Computed values

A Ga atom (with a share of the trapped electrons; neighbours O at 1.93, 1.93 and 1.94 Å; nearest metal Zn at 2.47 Å; 1.46 Å from the defect) at an O vacancy (charge 0; the missing O was bonded to 2 Ga and 1 Zn; nearest metals Zn at 1.3 Å, Ga at 1.5 Å, Ga at 2.9 Å, Ga at 3.2 Å and Ga at 3.3 Å) in amorphous mixed oxide of indium, gallium and zinc in the atomic proportions 1:4:1 was studied in LAK ΔSCF on r²SCAN geometries (remark: not checked against measurements; a learned potential made the glass), where its Ga 2p binding energy relative to the average for gallium in the defect-free film equals -0.15 eV.
A Ga atom (neighbours O at 1.79, 1.83, 1.84 and 1.86 Å; nearest metal Ga at 2.71 Å; 2.2 Å from the defect) at an O vacancy (charge +2; the missing O was bonded to 1 In and 2 Ga; nearest metals Ga at 2.2 Å, Ga at 2.4 Å, Ga at 2.8 Å, Ga at 2.8 Å and In at 2.9 Å) in amorphous InGaO_x (In/Ga = 1/5) was studied in LAK ΔSCF on r²SCAN geometries (remark: not checked against measurements; a learned potential made the glass; without the cell's charged background, about 0.2 eV higher per unit of positive charge), where its Ga 2p binding energy relative to the average for gallium in the defect-free film equals 0.09 eV.
A Ga atom (neighbours O at 1.90, 1.95, 1.97, 2.00, 2.14 and 2.22 Å; nearest metal Ga at 2.89 Å; 2.63 Å from the defect) at interstitial H (charge +1; as a hydroxyl; nearest metals In at 2.6 Å, Ga at 2.6 Å, In at 2.7 Å, In at 2.8 Å and In at 3.5 Å) in amorphous InGaO_x (In/Ga = 2/1) was studied in HSE06 ΔSCF on r²SCAN geometries (remark: not checked against measurements; a learned potential made the glass; without the cell's charged background, about 0.2 eV higher per unit of positive charge), where its Ga 2p binding energy relative to the average for gallium in the defect-free film equals 0.17 eV.
Within HSE06 ΔSCF on r²SCAN geometries, a Ga atom (with a share of the trapped electrons; neighbours O at 1.84, 1.86 and 1.95 Å; nearest metal Ga at 2.41 Å; 2.73 Å from the defect) at interstitial H (charge -1; as a hydroxyl; nearest metals Ga at 2.3 Å, Zn at 2.6 Å, Zn at 2.7 Å, Ga at 2.7 Å and Ga at 3.4 Å) in amorphous GaZnO_x (Ga/Zn = 1/5) (remark: not checked against measurements; a learned potential made the glass; metals trap two of the electrons, and in HSE06 such forms are almost never as stable as charge +1; without the cell's charged background, about 0.2 eV higher per unit of positive charge) is found to have a Ga 2p binding energy relative to the average for gallium in the defect-free film of -0.73 eV.
A Ga atom (neighbours O at 1.81, 1.81, 1.86 and 1.88 Å; nearest metal Zn at 2.79 Å; 2.4 Å from the defect) at interstitial H (charge +1; as a hydroxyl; nearest metals Ga at 2.4 Å, In at 2.6 Å, Zn at 2.7 Å, Ga at 2.9 Å and Zn at 3.4 Å) in low-density a-InGaZnO₄ (ρ = 5.24 g/cm³) was studied in r²SCAN ΔSCF (remark: not checked against measurements; a learned potential made the glass; without the cell's charged background, about 0.2 eV higher per unit of positive charge), where its Ga 2p binding energy relative to the average for gallium in the defect-free film equals 0.47 eV.
Pt on Ga's site in zinc-blende GaP [F-43m] (charge -3, atom: Ga with 4 P at 2.30 to 2.39 Å, 3.8 Å from the defect) was studied in r²SCAN ΔSCF (remark: such values missed their lab check, which had only other elements; one k-point can split like atoms by about 0.3 eV), where its Ga 2p core-level shift (CLS) referenced to the ideal bulk crystal equals -1.09 eV, its initial-state contribution to the Ga 2p core-level shift relative to the perfect crystal equals -1.01 eV and its screening contribution to the Ga 2p binding-energy shift with respect to the pristine crystal equals -0.08 eV.
A Ga atom (neighbours O at 1.84, 1.88 and 1.94 Å; H at 1.60 Å; nearest metal Ga at 2.86 Å; 1.6 Å from the defect) at an O vacancy holding two H (charge 0; as two H on metals; the missing O was bonded to 2 Ga and 1 Zn; nearest metals Ga at 2.0 Å, Zn at 2.0 Å, Ga at 2.3 Å, Ga at 3.2 Å and Ga at 3.2 Å) in amorphous GaZnO_x (Ga/Zn = 2/1) was studied in r²SCAN ΔSCF (remark: not checked against measurements; a learned potential made the glass), where its Ga 2p binding energy relative to the average for gallium in the defect-free film equals 0.26 eV.
Os incorporated on the Ga sublattice in wurtzite GaN (charge +1, atom: Ga with 4 N at 1.93 to 1.98 Å, 3.2 Å from the defect) was studied in r²SCAN ΔSCF (remark: such values missed their lab check, which had only other elements), where its Ga 2p core-level shift (CLS) referenced to the ideal bulk crystal equals 0.39 eV, its initial-state contribution to the Ga 2p core-level shift relative to the perfect crystal equals 0.48 eV and its screening contribution to the Ga 2p binding-energy shift with respect to the pristine crystal equals -0.09 eV.